Formula	Symmetry	System	Functional	Remark	Formation energy per atom [eV atom⁻¹]
monoclinic Zn<sub>4</sub>La<sub>2</sub>Ge<sub>2</sub>CN	C2/m, monoclinic	-	AM05	-	-0.31
cubic NiFr<sub>2</sub>Cl<sub>6</sub>	Fm-3m, cubic	-	GGA-PBEsol	-	-1.23
tetragonal Ni<sub>2</sub>Nb	I4/mmm, tetragonal	-	MS1	-	-0.24
monoclinic Nb<sub>2</sub>Sn<sub>2</sub>PtS<sub>10</sub>	Cm, monoclinic	atomically thin sheet, layer count 1	LDA	doubtful: it includes the strain energy of another functional's geometry	-0.71
tetragonal Mn<sub>2</sub>Ti<sub>3</sub>Zr	P4/mmm, tetragonal	-	r²SCAN	-	-0.04
tetragonal NbZrCN	P4mm, tetragonal	-	r²SCAN	-	-1.21
triclinic Ni<sub>7</sub>Pt<sub>4</sub>Fe	P-1, triclinic	-	GGA-PBEsol	-	-0.09
trigonal Sn<sub>2</sub>HfBa<sub>3</sub>O<sub>9</sub>	P-3m1, trigonal	-	SevenNet-0+D3(BJ) (machine-learned potential)	-	-2.76
monoclinic SnW<sub>2</sub>S<sub>5</sub>Te	Cm, monoclinic	atomically thin sheet, layer count 1	MS-PBEl	doubtful: it includes the strain energy of another functional's geometry	-0.31
orthorhombic Cd<sub>4</sub>SeTe<sub>3</sub>	Amm2, orthorhombic	-	LDA	-	-0.27
tetragonal Pd<sub>8</sub>Cr	I4/mmm, tetragonal	-	HSE	not the ground state; doubtful: it includes the strain energy of another functional's geometry	-0.13
monoclinic Al<sub>3</sub>Nb<sub>2</sub>	C2/m, monoclinic	-	r²SCAN	-	-0.34
monoclinic As<sub>2</sub>OSe<sub>2</sub>	C2/m, monoclinic	-	r²SCAN+D3(BJ)	-	-0.44
rhombohedral Al<sub>3</sub>Ga<sub>3</sub>Y<sub>2</sub>	R-3m, rhombohedral	-	MACE-MPA-0 (machine-learned potential)	-	-0.49
orthorhombic Sc<sub>4</sub>La<sub>4</sub>Ge<sub>4</sub>CN	Cmmm, orthorhombic	-	r²SCAN	-	-1.18
hexagonal RhTiP	P-62m, hexagonal	-	SevenNet-l3i5 (machine-learned potential)	-	-1.01
tetragonal barium yttrium tantalate	-	-	r²SCAN	-	-3.52
AuZn5	P21/m	-	PET-MAD-S 1.6 (machine-learned potential)	doubtful	-0.10
WNi2	P6/mmm	-	AM05	-	-0.07
monoclinic InTl<sub>2</sub>N<sub>3</sub>O<sub>6</sub>	C2, monoclinic	-	LDA	doubtful: it includes the strain energy of another functional's geometry	-0.60
monoclinic Al<sub>4</sub>YLaCa<sub>2</sub>Si<sub>4</sub>	C2/m, monoclinic	-	LDA	doubtful: it includes the strain energy of another functional's geometry	-0.51
monoclinic Zn<sub>3</sub>Cd<sub>3</sub>Te<sub>2</sub>S<sub>2</sub>Se<sub>2</sub>	Cm, monoclinic	-	r²SCAN+rVV10	-	-0.69
K2Ir2Te3Se	Cm	-	optB88-vdW	doubtful: it includes the strain energy of another functional's geometry	-0.48
monoclinic Cu<sub>2</sub>SiSe<sub>3</sub>	Cc, monoclinic	-	r²SCAN	-	-0.36